DFT results

1. BN in F-43m, interstitial H, in the lowest form on its migration path: HSE06 (remark: not checked against measurements) defect relaxation volume in charge state +1 at EF = E_VBM 4.0 Å3, Ω_rel for q = +1 with EF at the conduction-band minimum 4.5 Å3
2. Si2N2O in Cmc21, Zn on Si's site, in its lowest form at each charge: HSE06 (remark: not checked against measurements) Ω_rel at q = 0 9.0 Å3
3. Al3Sc (scandium trialuminide) in #221, B in an interstitial position: r²SCAN relaxation volume in a 216-site supercell 12.8 Å3, nearest defect atom–Al distance 2.07 Å, Q_Bader(B), defect atom -3.50 e
4. zinc-blende GaAs in F-43m, B on Ga's site next to a vacancy of Ga, in the lowest form on its migration path: r²SCAN (remark: this method missed its lab check) defect relaxation volume in charge state -3 at EF = E_VBM -32.8 Å3, Ω_rel for q = -3 with EF at the conduction-band minimum -86.0 Å3
5. MgO (magnesium oxide) in #225, oxygen divacancy, lowest-energy structure taken separately for each charge: r²SCAN (remark: not checked against measurements) defect relaxation volume in charge state +1 at EF = E_VBM 4.7 Å3, Ω_rel for q = +1 with EF at the conduction-band minimum 14.5 Å3
6. diamond cubic Si in Fd-3m, In on Si's site next to interstitial F, in its lowest form at each charge: r²SCAN Ω_rel at q = 0 23.3 Å3, (dE_f/dε_∥)_min over orientations, (001) biaxial strain, tension positive, q = 0 -183 meV/%, upper bound over defect orientations of the formation energy change per unit tensile biaxial strain in the (001) plane, defect charge 0 -170 meV/%, strain sensitivity of the defect formation energy under [110] uniaxial tensile stress, signed minimum over orientations (q = 0) -120 meV/%, highest slope of formation energy vs. tensile strain among defect orientations, uniaxial stress along [110], charge 0 -51 meV/%
7. zinc-blende AlAs in F-43m, vacancy of As, in its lowest form at each charge: r²SCAN (remark: not checked against measurements) defect relaxation volume in charge state -1 at EF = E_VBM -24.0 Å3, Ω_rel for q = -1 with EF at the conduction-band minimum -20.9 Å3, min. slope of formation energy vs. (001) biaxial tensile strain across orientational variants of the defect, q = -1, EF = VBM 29 meV/%, (dE_f/dε_∥)_max over orientations, (001) biaxial strain, tension positive, q = -1, EF = E_VBM 300 meV/%, strain derivative of the defect formation energy for uniaxial stress along [110] (tensile strain positive), charge state -1, EF at the VBM, minimum over defect orientations 14 meV/%, maximum strain derivative of the defect formation energy over orientations, uniaxial tension along [110], charge state -1, Fermi level at the VBM 148 meV/%
8. 4H-silicon carbide, substitutional Se impurity at the C site, lowest-energy structure taken separately for each charge: DD-r2SCAN (remark: not checked against measurements) defect relaxation volume in charge state +2 at EF = E_VBM 13.0 Å3, Ω_rel for q = +2 with EF at the conduction-band minimum 14.0 Å3, biaxial strain coefficient of the formation energy ((001) plane, tensile strain positive) in charge state +2, Fermi energy at the valence-band maximum -423 meV/%, strain coefficient of the formation energy for uniaxial stress along [100], tension positive, charge state q = +2, EF = VBM -169 meV/%
9. α-quartz germanium dioxide in #152, pair made of a substitutional F impurity at the O site and H in an interstitial position, lowest-energy structure taken separately for each charge: HSE06 (remark: the pair may not be bound; energies and stresses disagree on it; not checked against measurements) defect relaxation volume in charge state +2 at EF = E_VBM -4.4 Å3, Ω_rel for q = +2 with EF at the conduction-band minimum 13.6 Å3
10. C54 titanium disilicide, substitutional Fe impurity at the Ti site: r²SCAN (remark: not checked against measurements) V_rel -6.5 Å3, solute local moment 2.0 Bohr magnetons, change in total magnetic moment due to the defect 1.5 Bohr magnetons, dE_f/dε for biaxial strain in the (001) plane, tension positive 103 meV/%, dE_f/dε (uniaxial stress ∥ [100], tensile ε > 0) 60 meV/%
11. wurtzite AlN in P63mc, Mg on Al's site next to interstitial H, in its lowest form at each charge: DD-r2SCAN (remark: not checked against measurements) defect relaxation volume in charge state +1 at EF = E_VBM 7.5 Å3, Ω_rel for q = +1 with EF at the conduction-band minimum 14.5 Å3, biaxial strain coefficient of the formation energy ((001) plane, tensile strain positive) in charge state +1, Fermi energy at the valence-band maximum -101 meV/%, strain derivative of the defect formation energy for uniaxial stress along [100] (tensile strain positive), charge state +1, EF at the VBM, minimum over defect orientations -62 meV/%, maximum strain derivative of the defect formation energy over orientations, uniaxial tension along [100], charge state +1, Fermi level at the VBM -23 meV/%
12. alpha-alumina in #167, pair made of a substitutional F impurity at the O site and an O vacancy defect, in the lowest-lying minimum on its diffusion path: HSE06 (remark: a rival form or path lies close; not checked against measurements) defect relaxation volume in charge state +1 at EF = E_VBM -0.1 Å3, Ω_rel for q = +1 with EF at the conduction-band minimum 8.1 Å3
13. wurtzite beryllium oxide in #186, pair made of a substitutional C impurity at the O site and an O vacancy defect, in the lowest-lying minimum on its diffusion path: HSE06 (remark: a rival form or path lies close; not checked against measurements) Ω_rel at q = 0 9.7 Å3
14. monoclinic hafnium oxide in #14, substitutional S impurity at the O site, lowest-energy structure taken separately for each charge: r²SCAN (remark: not checked against measurements) defect relaxation volume in charge state -1 at EF = E_VBM 6.5 Å3, Ω_rel for q = -1 with EF at the conduction-band minimum 5.6 Å3
15. face-centered cubic rhodium, Ru at a substitutional site: r²SCAN (remark: the same calculation in PBEsol missed its lab check) V_rel -0.2 Å3, dE_f/dε for biaxial strain in the (111) plane, tension positive 6 meV/%, dE_f/dε (uniaxial stress ∥ [100], tensile ε > 0) 2 meV/%
16. zinc-blende SiGe, substitutional Zn impurity at the Si site, ordered phase of the alloy, minimum-energy defect configuration at each q: r²SCAN (remark: not checked against measurements) defect relaxation volume in charge state -1 at EF = E_VBM 2.5 Å3, Ω_rel for q = -1 with EF at the conduction-band minimum 5.3 Å3, biaxial strain coefficient of the formation energy ((001) plane, tensile strain positive) in charge state -1, Fermi energy at the valence-band maximum -17 meV/%, strain derivative of the defect formation energy for uniaxial stress along [110] (tensile strain positive), charge state -1, EF at the VBM, minimum over defect orientations -34 meV/%, maximum strain derivative of the defect formation energy over orientations, uniaxial tension along [110], charge state -1, Fermi level at the VBM 17 meV/%
17. beta-Ga2O3 in C2/m, Re on Ga's site, in its lowest form at each charge: r²SCAN (remark: not checked against measurements) defect relaxation volume in charge state +2 at EF = E_VBM 4.3 Å3, Ω_rel for q = +2 with EF at the conduction-band minimum 18.7 Å3
18. α-quartz silica, Au in an interstitial position, in the lowest-lying minimum on its diffusion path: PBEsol (remark: a rival form or path lies close; not checked against measurements) defect relaxation volume in charge state -1 at EF = E_VBM 44.1 Å3, Ω_rel for q = -1 with EF at the conduction-band minimum 31.6 Å3
19. fcc silver, Cr at a substitutional site: PBEsol (remark: this method missed its lab check) V_rel -1.0 Å3, dE_f/dε for biaxial strain in the (111) plane, tension positive 8 meV/%, dE_f/dε (uniaxial stress ∥ [100], tensile ε > 0) 1 meV/%
20. CsCl-type ruthenium aluminide, substitutional Be impurity at the Al site: r²SCAN (remark: not checked against measurements) V_rel -4.5 Å3, dE_f/dε for biaxial strain in the (001) plane, tension positive 67 meV/%, dE_f/dε (uniaxial stress ∥ [100], tensile ε > 0) 23 meV/%
21. hexagonal gallium nitride, W in an interstitial position, lowest-energy structure taken separately for each charge: HSE06 (remark: not checked against measurements) defect relaxation volume in charge state +4 at EF = E_VBM 22.8 Å3, Ω_rel for q = +4 with EF at the conduction-band minimum 47.2 Å3, biaxial strain coefficient of the formation energy ((001) plane, tensile strain positive) in charge state +4, Fermi energy at the valence-band maximum -572 meV/%, strain derivative of the defect formation energy for uniaxial stress along [100] (tensile strain positive), charge state +4, EF at the VBM, minimum over defect orientations -205 meV/%, maximum strain derivative of the defect formation energy over orientations, uniaxial tension along [100], charge state +4, Fermi level at the VBM -189 meV/%
22. VSi2 (vanadium disilicide) in #180, Si vacancy defect: r²SCAN relaxation volume in a 243-site supercell -2.0 Å3, shortest vacancy–Si distance 2.33 Å
23. alpha-molybdenum disilicide in #139, substitutional N impurity at the Si site: RPBE (remark: not checked against measurements) V_rel -2.1 Å3, dE_f/dε for biaxial strain in the (001) plane, tension positive 216 meV/%, dE_f/dε (uniaxial stress ∥ [100], tensile ε > 0) 81 meV/%
24. C (carbon) in #227, pair made of N at a substitutional site and H in an interstitial position, lowest-energy structure taken separately for each charge: DD-r2SCAN Ω_rel at q = 0 4.6 Å3, dE_f/dε for biaxial strain in the (001) plane, tension positive, q = 0 -241 meV/%, strain sensitivity of the defect formation energy under [110] uniaxial tensile stress, signed minimum over orientations (q = 0) -263 meV/%, highest slope of formation energy vs. tensile strain among defect orientations, uniaxial stress along [110], charge 0 25 meV/%